Computed values

Formula; Symmetry; Method; net magnetic moment μ [μB per atom]
LiBiBeO3; P-1; r²SCAN; 0.00